{"formula": "MoReTe₄", "sg": "P6̄m2, #187", "xc": "PBE+D3(BJ)", "volume per atom [Å3/atom]": 24.2}
{"formula": "MoFeGa₂Ge₂", "sg": "P4̄m2, #115", "xc": "DFT (LDA)", "remark": "doubtful", "spin polarization ratio near the Fermi energy [%]": -13.03}
{"formula": "SrY₂Ta₂O₉", "sg": "I4/mmm, #139", "case": "under 4 GPa pressure", "xc": "DFT-r2SCAN", "lattice constant a [angstrom]": 3.893, "unit cell dimension c [angstrom]": 24.14, "density ρ [g cm⁻³]": 7.003, "⟨dNN⟩ [angstrom]": 2.069, "mean distance between the yttrium site and the 4 closest atoms [angstrom]": 2.211}
{"formula": "BaSrHf2O6", "sg": "P4/mmm", "case": "+2% uniaxial strain along [010]", "xc": "DFT-PBE", "remark": "doubtful", "directional harmonic mean hole mass ⟨1/mh*⟩⁻¹ [m0]": 1.276}
{"formula": "β-Si₃N₄", "sg": "P6₃/m, #176", "case": "[112̄0]–[11̄00] shear strain: +1.5%", "xc": "DFT-PBE", "directional harmonic mean hole mass ⟨1/mh*⟩⁻¹ [m0]": 1.039, "strain energy [meV atom⁻¹]": 0.808, "shearing stress (τ) [GPa]": 1.660}
{"formula": "Pb₂TiSnO₆", "sg": "Pmm2, #25", "case": "[010]–[001] shear strain: +3.6%", "xc": "DFT-PBEsol", "conduction-band effective mass [m0]": 0.57}
{"formula": "Zn₂Mn₂SeTe₃", "sg": "P3m1, #156", "case": "constrained to the Cd₂Mn₂SeTe₃ lattice", "xc": "DFT-PBE", "⟨dNN⟩ [angstrom]": 2.735, "mean radius of the first coordination shell around the zinc site [angstrom]": 3.023}
{"formula": "NaLaHfZrO6", "sg": "F-43m", "xc": "DFT-PBE", "calculated E_gap [eV]": 2.59}
{"formula": "MgZn5O6", "sg": "P3m1", "case": "+1% biaxial strain in the (0001) plane", "xc": "PET-OMAD-S (machine-learned potential)", "strain energy [meV atom⁻¹]": 1.572, "mean in-plane stress σ∥ (positive = tensile) [GPa]": 2.096}
{"formula": "CuInGeS4", "sg": "I-4", "xc": "DFT-PBE", "lattice constant a [angstrom]": 5.629, "unit cell dimension c [angstrom]": 10.23, "density ρ [g cm⁻³]": 3.885, "⟨dNN⟩ [angstrom]": 2.307, "min. In–1NN distance [angstrom]": 2.511, "maximum first-shell bond length around indium [angstrom]": 2.511, "observed": "CuInGeS4 (tetragonal): density 4.02 g/cm³ (directly measured)"}
{"formula": "Ti₇Ru₃Al₄", "sg": "P4mm, #99", "xc": "DFT-PBE", "density ρ [g cm⁻³]": 5.644, "⟨dNN⟩ [angstrom]": 2.710, "lattice constant a [angstrom]": 3.041, "unit cell dimension c [angstrom]": 23.74, "mean distance between the ruthenium site and the 12 closest atoms [angstrom]": 2.773}
{"formula": "Fe2Co5Ni", "sg": "P4/mmm", "xc": "DFT (LDA)", "net magnetization [μB/atom]": 1.61}
{"formula": "InGa3Al2P6", "sg": "R3", "case": "-1% uniaxial strain along [1-100]", "xc": "DFT-PBEsol", "remark": "doubtful", "conduction-band effective mass [m0]": 0.14}
{"formula": "PtInAl", "sg": "F4̄3m, #216", "xc": "DFT-PBEsol", "minimum optical phonon frequency ω_min at the Γ point (imaginary modes negative) [cm^-1]": 163.9}
{"formula": "Ca₃H₂I₄", "sg": "I4/mmm, #139", "xc": "DFT-r2SCAN", "volume per atom [Å3/atom]": 39.1}
{"formula": "CdCu2O3", "sg": "P3m1", "case": "-0.8% biaxial strain in the (0001) plane", "xc": "DFT-PBEsol", "net magnetization [μB/atom]": 0.06}
{"formula": "WPtS₄", "sg": "P2/m, #10", "xc": "r2SCAN+rVV10", "electronic density of states near the Fermi level (within about 0.2 eV) [states/eV per atom]": 0.426}
{"formula": "ZrWSn₂Se₄S₄", "sg": "C2/m, #12", "xc": "WC", "remark": "doubtful: the average over energy may be far from the value at the Fermi level itself, and can even change the other way", "electronic density of states near the Fermi level (within about 0.4 eV) [states/eV per atom]": 0.432}
{"formula": "GaAl2As3", "sg": "P3m1", "xc": "DFT-r2SCAN", "lattice constant a [angstrom]": 4.013, "unit cell dimension c [angstrom]": 9.825, "density ρ [g cm⁻³]": 4.222, "⟨dNN⟩ [angstrom]": 2.456, "min. As–1NN distance [angstrom]": 2.455, "maximum first-shell bond length around arsenic [angstrom]": 2.462}
{"formula": "ordered CdSe₀.₅Te₀.₅", "sg": "P4̄m2, #115", "xc": "DFT-PBE", "bulk modulus B [GPa]": 39}
{"formula": "Ca₂OsH₆", "sg": "Fm3̄m, #225", "case": "biaxial ε∥ = +1%, (110) plane", "xc": "DFT-PBE", "strain energy [meV atom⁻¹]": 0.840, "mean in-plane stress σ∥ (positive = tensile) [GPa]": 1.212}
{"formula": "AuCu₃Sn₄", "sg": "P2/m, #10", "xc": "DFT-PBE", "electronic density of states near the Fermi level (within about 0.2 eV) [states/eV per atom]": 0.319}
{"formula": "HfSiC2", "sg": "R3m", "xc": "PET-OMat-S (machine-learned potential)", "C44 [GPa]": 20.58, "Voigt-Reuss-Hill Poisson ratio ν_VRH": 0.349}
{"formula": "ordered AgCl₀.₈Br₀.₂", "sg": "C2/m, #12", "case": "biaxial ε∥ = +3%, (001) plane", "xc": "DFT-PBEsol", "maximum first-shell bond length around bromine [angstrom]": 2.854, "strain along the (001) plane normal [%]": -4.389}